DFT results

[DFT (PBEsol)] Mn2ZrGe2 [I4/mmm], (100) surface, 7.5 Å film: E_vac − E_F = 4.45 eV
[HSEsol] In2LaY3, (110) slab, ~9 Å thick ({10-10} of the parent hexagonal lattice), outermost In replaced by Al: E_vac − E_F = 3.53 eV
[DFT (PBEsol)] L12 Pt3Sn(111) slab [#221], 4.6-Å-thick slab: E_vac − E_F = 5.14 eV
[DFT (LDA)] ordered CoGa0.8Al0.2(110) slab [#123], 8.0-Å-thick slab: E_vac − E_F = 5.02 eV
[DFT (PBEsol)] AuCu2Sn4(10-11) slab [#166], 11.2-Å-thick slab: E_vac − E_F = 4.25 eV
[DFT (PBEsol)] Ag2Mg3Rh(10-10) slab [#164], 3.9-Å-thick slab (remark: doubtful): E_vac − E_F = 3.31 eV
[BLYP] Au2MgSc2(100) slab [#127], 11.5-Å-thick slab: E_vac − E_F = 2.61 eV
[DFT (r2SCAN)] Zr4Ag [I4/mmm], (001) surface, 10.6 Å film: E_vac − E_F = 3.99 eV
[DFT (r2SCAN)] Ag3Cu, (110) film, about 8 Å thick ({100} on the underlying cubic axes), with Au for the outermost Ag: E_vac − E_F = 4.82 eV
[r2SCAN+D3(BJ)] BiMg8(100) slab [#139], 9.7-Å-thick slab: E_vac − E_F = 3.56 eV
[DFT (LDA)] InMg2Ni3(11-20) slab [#194], 7.6-Å-thick slab: E_vac − E_F = 4.03 eV
[r2SCAN+rVV10] Bi2Cu2O2SSe [#99], two-dimensional crystal, 3-layer (remark: doubtful): E_vac − E_F = 6.30 eV
[DFT (r2SCAN)] Ta6Nb [C2/m], (100) surface, 15.4 Å film: E_vac − E_F = 4.10 eV
[DFT (r2SCAN)] BNU(100) slab [#63], 5.3-Å-thick slab: E_vac − E_F = 3.42 eV
[DFT (PBEsol)] YbGa2Al2 [I4/mmm], (100) surface, 4.1 Å film: E_vac − E_F = 4.20 eV
[DFT (LDA)] AgCa3Mg2(110) slab [#123], 7.9-Å-thick slab: E_vac − E_F = 2.26 eV
[DFT (PBEsol)] Au3Pt(11-20) slab [#187], 4.2-Å-thick slab: E_vac − E_F = 5.23 eV
[r2SCAN+SOC] AuBiMg2Pd4(11-20) slab [#166], 4.5-Å-thick slab: E_vac − E_F = 4.14 eV
[DFT (PBEsol)] AlFe2Zn(100) slab [#119], 7.2-Å-thick slab: E_vac − E_F = 4.59 eV
[DFT (LDA)] ordered Sr0.5Ca0.5F(11-20) slab [#166], 12.3-Å-thick slab: E_vac − E_F = 1.18 eV
[mBEEF] SeTi3(010) slab [#63], 4.7-Å-thick slab: E_vac − E_F = 3.77 eV
[DFT (PBEsol)] YCr6Ge6 [P6/mmm], (10-11) surface, 11.6 Å film: E_vac − E_F = 4.61 eV
[DFT (PBEsol)] Al5Ni3Pt2(101) slab [#123], 11.6-Å-thick slab: E_vac − E_F = 4.41 eV
[DFT (PBEsol)] N2TeU2(101) slab [#139], 11.0-Å-thick slab: E_vac − E_F = 2.22 eV
[DFT (LDA)] SiY3(010) slab [#62], 4.5-Å-thick slab: E_vac − E_F = 2.99 eV
[DFT (PBEsol)] IrSn4 [Ccce], (010) surface, 17.2 Å film: E_vac − E_F = 4.27 eV
[DFT (PBEsol)] HfPtSi(010) slab [#11], 5.8-Å-thick slab: E_vac − E_F = 4.52 eV
[DFT (r2SCAN)] Ag5La4Sr, (110) slab, ~8 Å thick, outermost Ag replaced by Zn: E_vac − E_F = 2.99 eV
[DFT (PBEsol)] Ag2LaZn, (11-20) slab, approximately 11 Å thick, indexed in the unit cell of the ordered structure: E_vac − E_F = 3.71 eV
[DFT (PBEsol)] CeCu2Si2 [I4/mmm], (100) surface, 8.1 Å film: E_vac − E_F = 3.97 eV
[MS-PBEl] marcasite-type NiSe2(100) slab [#58], 7.3-Å-thick slab: E_vac − E_F = 4.84 eV
[HISS] NiSn(10-11) slab [#191], 8.3-Å-thick slab: E_vac − E_F = 4.81 eV